Calculated properties

r2SCAN run on FeNi3S4 (P-43m, #215) (remark: doubtful) finished: net moment = 0.03 μB/atom